Calculated properties

## Sr2PtZn7 [No. 115]
r2SCAN results
average Bader volume of Sr: 18.9 Å^3
average Bader volume of Pt: 26.4 Å^3
average Bader volume of Zn: 19.1 Å^3

## La2AgSi2 [No. 127]
r2SCAN results
average Bader volume of La: 23.5 Å^3
average Bader volume of Ag: 26.7 Å^3
average Bader volume of Si: 24.6 Å^3

## Sr4Pd3Au [No. 25]
r2SCAN results
average Bader volume of Sr: 20.9 Å^3
average Bader volume of Pd: 34.2 Å^3
average Bader volume of Au: 35.9 Å^3

## Na5AuSe12 [No. 4]
r2SCAN+rVV10 results
average Bader volume of Na: 10.2 Å^3
average Bader volume of Au: 22.8 Å^3
average Bader volume of Se: 32.8 Å^3

## Ba2MgGa4Al3 [P-4m2]
r2SCAN results
average Bader volume of Ba: 26.8 Å^3
average Bader volume of Mg: 7.9 Å^3
average Bader volume of Ga: 30.1 Å^3
average Bader volume of Al: 17.3 Å^3

## ThNi5 [P6/mmm]
r2SCAN results
average Bader volume of Th: 20.0 Å^3
average Bader volume of Ni: 12.5 Å^3

## C7H5BrN2 [No. 14]
r2SCAN+rVV10 results
average Bader volume of C: 9.8 Å^3
average Bader volume of H: 5.6 Å^3
average Bader volume of N: 14.8 Å^3
average Bader volume of Br: 35.9 Å^3

## MnPuCl6 [No. 12]
r2SCAN+U+rVV10 results
average Bader volume of Mn: 11.1 Å^3
average Bader volume of Pu: 18.0 Å^3
average Bader volume of Cl: 30.2 Å^3